DFT results

1. La2GeTiO6 (R-3): HSE06 E_form -2.9 eV/atom
2. As2CdK4 (R-3m, No. 166), 4 GPa: r2SCAN calculated VBM–CBM gap 1.3 eV
3. HgS2Se2Zn3 (Pmm2, No. 25): r2SCAN cell length a 3.966 angstrom, cell length b 3.991 angstrom, c-axis length 11.43 angstrom, density 5.680 g/cc, mean nearest-neighbor separation 2.405 angstrom
4. Mg3S4Se2Zn3 (P4mm, No. 99): HSE12 calculated VBM–CBM gap 1.6 eV
5. Br5CsIn4 (I4/m, No. 87), cell parameters taken from CsIn4I5: r2SCAN (remark: without LO-TO splitting) top zone-centre optical mode 103 cm-1
6. Si3Sn (Pmmn, No. 59), -3% axial strain in the [010] direction: WC calculated VBM–CBM gap 0.2 eV
7. AuGaS4Sn (I-4, No. 82): PET-OMAD-S (machine-learned potential) (remark: without LO-TO splitting) top zone-centre optical mode 343 cm-1
8. HfCr2N (P4/nmm): optB88-vdW (remark: doubtful: it includes the strain energy of another functional's geometry) E_form -0.9 eV/atom